First-principles data

When [Ga(C$_{9}$H$_{6}$NO)(H$_{2}$O)$_{4}$]²⁺ in aqueous solution (octahedral, singlet, ligand bound by 1 phenolic O and 1 ring N; ligand, in any protonation state: 8-hydroxyquinolinate) is calculated with B3LYP-D4/C-PCM with no outer waters, the highest harmonic wavenumber is 3795 cm-1. We ran HSE06 on r2SCAN geometries on an O atom (bonded to 2 In and 1 Ga; 3.23 Å from the defect) at interstitial H (charge +1; as a hydroxyl; nearest metals In at 2.3 Å, In at 2.5 Å, In at 2.8 Å, In at 2.8 Å and In at 2.8 Å) in amorphous In-Ga oxide (In:Ga = 2:1) (remark: such values missed their lab check; a learned potential made the glass) and found that its quadrupole coupling C_Q of ¹⁷O is 3.87 MHz. We ran LC-ωPBE-D3(BJ)/SMD//B3LYP-D4 on the aqueous cleavage of the Si-Si bond of SiF3-SiH2SiH3 (a cluster model of silicon) by OH⁻ (3 further explicit waters, etchant at 1 mol/L, associative path) (remark: this method missed its lab check) and found that its Gibbs energy of the product complex relative to the separated reactants (25 °C) is -163.5 kJ/mol. We ran r²SCAN on monoclinic P21/c ZrO$_{2}$ with 6.25% cation-site In doping and 1.56% of O sites vacant for charge compensation (coherent with the (111) plane of the polar phase at +2% biaxial strain, in its own most stable orientation, one SQS supercell (Zr$_{30}$In$_{2}$O$_{63}$)) (remark: not checked against measurements) and found that its energy relative to the polar Pca21 film is -12.0 meV per formula unit. When a one-layer AgGaP$_{2}$S$_{6}$ sheet adopting the CuInP$_{2}$S$_{6}$ structure (undistorted form, cell fixed to the polar phase) is calculated with LDA (remark: not checked against measurements; it has no polar well), the energy relative to the polar form is 0.0 meV per 10-atom cell. When a defect pair of Hf replacing In and interstitial F (Hf$_{\mathrm{In}}$–F$_{\mathrm{i}}$) in c-In$_{2}$O$_{3}$ (0 charge state, on the indium site with 6 oxygen neighbors between 2.13 and 2.23 Å) is calculated with r²SCAN (remark: such values missed their lab check), the initial-state O 1s binding-energy shift from the perfect crystal (one atom 2.0 Å from the defect's centre, the lower in value of 2 sorts there) is -0.60 eV, the initial-state O 1s binding-energy shift from the perfect crystal (one atom 2.0 Å from the defect's centre, the higher in value of 2 sorts there) is -0.24 eV, the initial-state O 1s binding-energy shift from the perfect crystal (one atom 2.1 Å from the defect's centre) is -0.02 eV, the initial-state O 1s binding-energy shift from the perfect crystal (one atom 2.5 Å from the defect's centre) is 0.00 eV, the initial-state O 1s binding-energy shift from the perfect crystal (one atom 3.0 Å from the defect's centre) is 0.02 eV and the initial-state O 1s binding-energy shift from the perfect crystal (one atom 3.2 Å from the defect's centre, the lower in value of 2 sorts there) is -0.05 eV. We ran r²SCAN on Nb replacing Hf (NbHf) in m-HfO$_{2}$ (most favourable atomic arrangement for each defect charge) (remark: not checked against measurements) and found that its transition level above valence band (+1/0) is 3.14 eV, its pressure coefficient of the transition level's height above the valence band (+1/0) is 19 meV/GPa and its pressure coefficient of the transition level's depth below the conduction band (+1/0) is -14 meV/GPa. We ran RPBE on rescaled r2SCAN geometries on interstitial Cl (Cl$_{\mathrm{i}}$) in tetragonal Nb$_{4}$N$_{3}$ (space group I4/mmm) (in equilibrium with Cl$_{2}$ at 1 bar, compound phases excluded) (remark: not checked against measurements) and found that its log10 of the solubility in Cl atoms per host atom (100 °C) is -47.7, its log10 of the solubility in Cl atoms per host atom (400 °C) is -29.0 and its log10 of the solubility in Cl atoms per host atom (800 °C) is -20.2.